When CO2 adsorbed on Ni/Si-terminated NiSi(111) is calculated with detailed balance with unit sticking on optB88-vdW//rev-vdW-DF2 (remark: the same calculation in rev-vdW-DF2 missed its lab check on binding energies), the log10 of the desorption rate constant in s⁻¹ at 200 °C is 6.4, the log10 of the desorption rate constant in s⁻¹ at 300 °C is 8.1 and the log10 of the desorption rate constant in s⁻¹ at 400 °C is 9.2.